Calculated properties

With r²SCAN+U, we obtain for copper scandium fluoride (CuScF$_{5}$) (space group #15) a quadrupole coupling size (Sc) of 11.6 MHz and a highest NQR line (Sc) of 2.48 MHz.